Computed values

tetragonal HfNb2Bi (P4_2/mmc, no. 131) / r2SCAN+rVV10 / magnetic moment 0.00 μB per atom